We ran HSE06 ΔSCF on r²SCAN+rVV10 geometries on a surface N atom (bonded to 2 Si, and to Al of the adsorbate; 1.4 Å below the adsorbate-free surface's top heavy atom) beside the adsorbed product of the step N-AlMe(OiPr)* + NH3 → N-Al(NH2)(OiPr)* + CH4 (earlier: AlMe2(OiPr) monomer binds at N-H and loses Me as CH4) on β-Si3N4(0001) with 6.0 NH2 and 6.0 NH per nm² (coverage 0.67 per nm²) (remark: its lab check passed, but had no case like this; the product may have lower forms) and found that its core-level N 1s binding energy (from the vacuum level of the adsorbate-free surface, calibrated to one measured line) is 399.97 eV and its core-level N 1s binding-energy shift (relative to the substrate's own line) is -0.46 eV. When an N atom (bonded to 2 C and Al; one of 2 alike) of intact adsorbed Al(NMe2)3 on amorphous Al2O3 bearing 7.2 OH groups per square nanometer (coverage = 0.90/nm2) is calculated with PBEsol ΔSCF on r²SCAN+rVV10 geometries (remark: its lab check passed, but had no case like this; one small patch, and a learned potential made the glass; the surface is metastable, as it has a lower form; at best metastable, as a reacted form is lower; a bond of the surface opens), the core-level N 1s binding energy (from the vacuum level of the adsorbate-free surface, calibrated to one measured line) is 402.82 eV. We ran PBEsol ΔSCF on r²SCAN+rVV10 geometries on an N atom (in C10H23MoN3; bonded to C and Mo; accepting an H bond from O; one of 2 alike) of the adsorbed product of the step O-Mo(NtBu)2(NMe2)* + O → O-Mo(NtBu)2(NMeCH2)* + OH (earlier: Mo(NtBu)2(NMe2)2 binds at O-H and loses NMe2 as HNMe2) on α-cristobalite SiO2(101) with 4.9 Q³ silanols/nm² (coverage = 0.61/nm2) (remark: its lab check passed, but had no case like this; the product may have lower forms) and found that its core-level N 1s binding energy (from the vacuum level of the adsorbate-free surface, calibrated to one measured line) is 402.89 eV. We ran r²SCAN ΔSCF on r²SCAN+rVV10 geometries on an N atom (in NH2; bonded to 2 H, and to 2 Ru of the surface) of the adsorbed product of the step NH3 → NH2* + H* (NH3 dissociates at a bond to H) on bare Ru(0001) (coverage 0.99 per nm²) (remark: the product may have lower forms) and found that its core-level N 1s binding energy (from the Fermi level, calibrated to one measured line) is 398.01 eV. When an N atom (bonded to 3 C, and to Ti of the surface) of intact adsorbed NMe3 on clean (100) surface of TiN (coverage = 0.86/nm2) is calculated with r²SCAN ΔSCF on r²SCAN+rVV10 geometries (remark: its lab check passed, but had no case like this; the hole is probably overscreened in this small cell), the core-level N 1s binding energy (from the Fermi level, calibrated to one measured line) is 401.47 eV, the core-level N 1s binding-energy shift (relative to the substrate's own line) is 4.25 eV and the final-state (screening) part of the N 1s shift (relative to the substrate's own line) is 1.95 eV.